DFT results

| compound | space group | case | method | remark | result |
|---|---|---|---|---|---|
| Ga4GeSb2Te | I-42m | (102) surface | band alignment in G0W0 (on r2SCAN's bands) | - | G0W0 ionization potential 5.26 eV; G0W0 electron affinity 4.34 eV; CBM energy above the H⁺/H₂ redox level at pH 7 (G₀W₀) -0.32 eV; O₂/H₂O redox energy at pH 7 relative to the G0W0 quasiparticle VBM 0.00 eV; limiting driving force for water splitting at pH 7 on the most stable surface (G0W0) -0.32 eV |
| Cd1 Mg1 O4 Pb1 | Imma, #74 | - | HSE06 | - | calculated energy band gap 2.07 eV |
| As1 Cd1 Ge1 P1 Sn1 (101) surface | P1, #1 | another cut | r2SCAN+rVV10 | may be polar | E_surf 0.86 J/m2 |
| Be1 Hg3 Te4 | I-42m, #121 | - | the study of doping limits (r2SCAN+rVV10, against HSE06's band edges) | - | p-type Fermi-level pinning energy above the valence-band maximum -0.53 eV; depth of the n-type pinning level below the bottom of the conduction band 0.07 eV |